DFT results

Q: What does r²SCAN+rVV10 give for NbP (001) (I4₁md) on a Cs₂PbCl₆ (100) (Fm-3m) substrate (remark: this method failed a lab check: work of separation)?
A: The ideal work of separation is 1.02 J/m².

Task: estimate the r2SCAN meta-GGA result for SnMgP₁₄ in Pnma.
Answer: convex hull distance ΔE_hull 6 meV/atom